Compound & Symmetry & System & Method & Remark & Result \\
\hline
α-Al2O3 & R-3c & P on O's site, in its lowest form at each charge & DD-r²SCAN & the supercell may bias an open shell's anisotropy; not checked against measurements & minimum principal component of the elastic dipole tensor for q = 0 (positive = expansive) 16.1 eV; P$_{2}$ (q = 0), elastic dipole tensor eigenvalue with P$_{1}$ ≤ P$_{2}$ ≤ P$_{3}$ (positive for expansion) 29.7 eV; elastic dipole tensor, max. principal value (q = 0, > 0 for expansion) 39.1 eV \\
isolated Zr⁰–Mo⁰ atom pair & - & lowest electronic state found, spin-unrestricted & scalar-relativistic MP2 & unlike r2SCAN's & excess of α over β electrons at an interatomic distance of 2 Å 0.00 \\
W(110) with adsorbed CF$_{2}$O & - & - & r²SCAN+rVV10//rev-vdW-DF2 & the same calculation in rev-vdW-DF2 missed its lab check on binding energies; some starts fell apart, so it may be short-lived & ΔG$_{ads}$ (harmonic approximation, 200 °C, 10 Pa) -0.40 eV; ΔG$_{ads}$ (harmonic approximation, 300 °C, 10 Pa) -0.15 eV; ΔG$_{ads}$ (harmonic approximation, 400 °C, 10 Pa) 0.10 eV \\
gas-phase ion-pair formation e⁻ + TiCl(NMe2) → TiCl⁺ + NMe2⁻ + e⁻ & - & - & ωB97M-V//ωB97X-D3(BJ) & not checked against measurements; unsure, as CCSD(T) disagrees & thermochemical onset at 0 K 9.94 eV \\
hydroxylated α-cristobalite SiO$_{2}$(101) with 4.9 single silanols per nm² & - & etch step (*O)3Si(OH) + HF(g) + HF(g) → (*O)3SiF + HF(g) + H2O(g) (HF replacing OH, with a second HF as the proton's relay), 1.63 nm² cell & ωB97M-V//r²SCAN+rVV10 with a CCSD(T) cluster correction & r2SCAN+rVV10 missed its lab check on barriers & barrier height measured from the adsorbed state 0.96 eV; TS energy relative to separated reactants 0.00 eV; reverse barrier height referenced to the adsorbed products 1.53 eV; highest overall barrier between any state and a later state, with the desorption step counted 1.20 eV \\
polar orthorhombic (Pca21) HfO$_{2}$ with Ba on 3.12% of the cation sites and compensating vacancies on 1.56% of the O sites & - & (111) film at +3% biaxial strain, one quasi-random Hf31BaO63 cell & r²SCAN+rVV10 & - & mean Bader charge on Ba atoms 1.54 e; mean Bader charge on Hf atoms 2.73 e; mean Bader charge on O atoms -1.37 e \\
wurtzite AlN(0001) capacitor with short-circuited W(110) electrodes & - & 10 cation planes thick, bcc W strained to fit the film, abrupt single-domain model, at the interface that the polarization points toward & r²SCAN+rVV10 & not checked against measurements & areal density of Al(film)–W(electrode) contacts 26.4 per nm²; minimum distance between Al in the film and W in the electrode 2.74 Å; mean interfacial bond length between film Al and electrode W 3.02 Å \\
wurtzite AlN doped with 33.3% Y on the cation sites & - & (0001) film at 0% biaxial strain, one quasi-random Al32Y16N48 cell & r²SCAN+rVV10 & - & average Born dynamical charge of Al transverse to the c axis 2.62 e; average Born effective charge of Al, ∥ c 2.72 e; average Born dynamical charge of Y transverse to the c axis 3.19 e; average Born effective charge of Y, ∥ c 3.35 e; average Born dynamical charge of N transverse to the c axis -2.81 e; average Born effective charge of N, ∥ c -2.93 e \\
gas-phase NbBr$_{5}$ + SiCl$_{3}$ abstraction product complex before separation into NbBr$_{4}$ and SiBrCl$_{3}$ & - & doublet & PBE0-D3(BJ)//ωB97X-D3(BJ) & not checked against measurements & enthalpy relative to the separated reactants at 298 K -151.8 kJ mol⁻¹ \\
L12 Cu$_{3}$Au & - & - & RPBE & not checked against measurements & ballistic conductance per unit area across the (001) plane 0.773 ×10¹⁵ S/m²; ballistic conductance per unit area across the (110) plane 0.825 ×10¹⁵ S/m²; ballistic conductance per unit area across the (111) plane 0.819 ×10¹⁵ S/m²; ⟨G/A⟩ in the ballistic limit, averaged over all plane normals 0.804 ×10¹⁵ S/m² \\
unsupported 6-cation-layer HfO$_{2}$ (-111) slab cleaved from the monoclinic P21/c phase & - & bare, doped with 2 La for Hf and 1 O vacancy per 44 Å² cell, dopants in the outermost cation layer & r²SCAN+rVV10 & not checked against measurements & energy of solution of lanthanum from hexagonal La$_{2}$O$_{3}$, forming monoclinic HfO$_{2}$ -0.537 eV per La; doping-induced shift of the dopant-side vacuum level relative to the far-side vacuum level -1.67 eV \\
dissociation of adsorbed Ni(CH$_{2}$CHCH$_{2}$)$_{2}$ into adsorbed Ni(CH$_{2}$CHCH$_{2}$)(CH$_{2}$CHCH) and an adsorbed H atom on Ni-terminated δ-Ni$_{2}$Si(100) (axes b < a < c) & - & - & harmonic transition-state theory on r²SCAN+rVV10//rev-vdW-DF2 & the same calculation in rev-vdW-DF2 missed its lab check on barriers & log10 of the forward rate constant in s⁻¹ at 200 °C 7.9; log10 of the forward rate constant in s⁻¹ at 300 °C 8.8; log10 of the forward rate constant in s⁻¹ at 400 °C 9.5; log10(k$_{rev}$/s⁻¹) at 300 °C, per site at unit coverages 8.3; log10 γ at 300 °C, γ = reaction probability per gas-surface collision 0.0 \\